Computed values

PBEsol (partly with r2SCAN force constants) + T-matrix gives Be on C's site in 4H-SiC [P63mc] (4H polytype, quasi-cubic (k) C site, charge +4, Be relaxed off the site, like an interstitial beside a vacancy) (remark: not checked against measurements; the defect's scattering is probably a little low; a charged defect's resonance can depend on the cell's size; from a small supercell, whose images affect the defect strongly) a lowest-lying phonon scattering resonance frequency, phase-shift derived, sharp or broad of 4.4 THz. DFT-PBEsol gives the band of the Si-O stretch of O bonded to Hf and Si (mixed with the Hf-O stretch of O bonded to Hf and Si; one mode per cell) at the reacting site before the step O-HfI3* + H2O → O-HfI2(OH)* + HI (earlier: HfI4 binds at O-H and loses I as HI) on α-cristobalite SiO2(101) with 4.9 single silanols per nm² (1.6 nm² cell) (remark: not checked against measurements) an IR intensity per cell with the field normal to the surface of 380 km/mol. LAK on r2SCAN geometries gives an O atom (bonded to 3 In; 3.21 Å from the defect) at an O vacancy with one H 3.3 Å away (charge -1; as H on metal; the missing O was bonded to 3 In; the metals nearest to the vacant site are In at 1.4 Å, In at 1.9 Å, In at 2.3 Å, In at 3.1 Å and In at 3.8 Å) in a-In₂O₃ (remark: such values missed their lab check; a learned potential made the glass; metals trap two of the electrons, and in HSE06 such forms are almost never as stable as charge +1) a ¹⁷O quadrupolar coupling constant C_Q of 4.23 MHz. r2SCAN+rVV10 with HSE06 band edges gives interstitial As in orthorhombic Sb2Se3 [Pnma] (in the growth that favours it most, with chemical potentials relative to the elements of 0 eV for As) (remark: a lower state may be missing; not checked against measurements) a formation energy E_f of the defect with charge +3 for a Fermi level at the top of the valence band of -0.85 eV, a formation energy E_f of the defect with charge +2 for a Fermi level at the top of the valence band of -0.06 eV, a formation energy E_f of the defect with charge +1 for a Fermi level at the top of the valence band of 0.61 eV, a formation energy E_f of the defect with charge 0 for a Fermi level at the top of the valence band of 1.55 eV, a formation energy E_f of the defect with charge -1 for a Fermi level at the top of the valence band of 2.16 eV and a formation energy E_f of the defect with charge -2 for a Fermi level at the top of the valence band of 3.80 eV. ωB97M-V//ωB97X-D3(BJ) predicts that the gas-phase dissociation of the AlCl₂(NiPr₂)⁺ cation to AlCl₂ plus a rearranged NiPr₂⁺ (remark: not checked against measurements) has an energy of dissociation at 0 K of 0.78 eV. r2SCAN+rVV10 predicts that an unsupported (0001) nanosheet of 6 cation layers taken from the wurtzite polymorph of GaN (P6_3mc) (2×2 cell, with 2 × (Cl⁻ added on the positive face and H⁺ added on the negative face) per 35 Å² cell) (remark: not checked against measurements) has a cation layer 1–2 spacing (numbering from the +P face) of 2.599 Å, a cation layer 2–3 spacing (numbering from the +P face) of 2.579 Å, a cation layer 3–4 spacing (numbering from the +P face) of 2.577 Å, a cation layer 4–5 spacing (numbering from the +P face) of 2.577 Å and a cation layer 5–6 spacing (numbering from the +P face) of 2.582 Å. PBEsol on HSE06 geometries gives a F–La defect pair (F_O–La_Hf) in HZO [#7] (polar orthorhombic phase, Hf and Zr in alternate (001) planes, charge -1, spin 1/2, on the O site with 1 Hf and 2 Zr at a mean 2.11 Å, about C1 symmetry, nucleus: Zr with 6 O at 2.10 to 2.40 Å and 1 F at 2.16 Å, with the most spin) (remark: not checked against measurements) an e²qQ/h (⁹¹Zr) of 24.1 MHz. transition-state theory on HSE06-D3(BJ)//r2SCAN+rVV10 gives the reaction SiH3CH3(g) → SiH2CH3* + H* (dissociative adsorption) at two top atoms that face each other across a trough (bare Si and bare Si) on otherwise H-passivated Si(110) surface (1.25 nm² cell) (remark: r2SCAN+rVV10 missed its lab check on barriers) a decadic logarithm of the rate per available site in 1/s, from the gas phase over the barrier, at 1 Torr and 400 °C of 3.7, a decadic logarithm of the rate per available site in 1/s, from the gas phase over the barrier, at 1 Torr and 600 °C of 3.3, a decadic logarithm of the rate per available site in 1/s, from the gas phase over the barrier, at 1 Torr and 800 °C of 3.1, a decadic logarithm of the rate per available site in 1/s, from the gas phase over the barrier, at 1 Torr and 1000 °C of 3.0, a log10 k_ads→TS (k in s⁻¹) at 400 °C of 12.0 and a log10 k_ads→TS (k in s⁻¹) at 600 °C of 12.1. LAK on r2SCAN geometries predicts that an O atom (bonded to 2 Ga and 2 Zn at 1.85 to 2.15 Å) (the higher in coupling of 2 such) in a-Ga-Zn-O (cation ratio Ga:Zn = 1:1) (defect-free, quenched sample 3) (remark: such values missed their lab check; a learned potential made the glass) has a ¹⁷O quadrupolar coupling constant C_Q of 2.15 MHz. ωB97M-V//r2SCAN+rVV10 predicts that pyridine adsorbed on β-Si3N4(0001) with 6.0 Cl and 6.0 NH per nm² (coverage 0.67 per nm², intact) (remark: not checked against measurements) has an adsorption energy E_ads (negative = exothermic) of -0.38 eV. ωB97M-V/C-PCM//B3LYP-D4 gives the breaking of the Si–O bond of Si(CH₃)₂–O by H₃PO₄ in aqueous solution, in the Si(CH₃)₂O(SiH₂O) ring representing a low-k organosilicate (3 further explicit waters, etchant at 1 mol/L, associative path) (remark: this method missed its lab check) an activation free energy at 25 °C (largest rise from the reactants or any earlier minimum) of 56.2 kJ/mol and a log10(k_Eyring/s⁻¹) per bond at 25 °C with 1 mol/L etchant of 2.9. DFT-r2SCAN predicts that V_As near the Al₂O₃/InAs(001) interface (In-terminated InAs) (8.2 Å into the InAs from interface 2, the lower cation-terminated (001) face of InAs against Al2O3, at a site bonded to 4 In) (remark: one site in one model; includes a wider rearrangement of the stack; a charge may be bound only by the small cell; the same calculation in HSE06 missed its lab check) has an effective correlation energy U_eff at charge state -2 of -0.10 eV and an effective correlation energy U_eff at charge state -3 of 0.56 eV.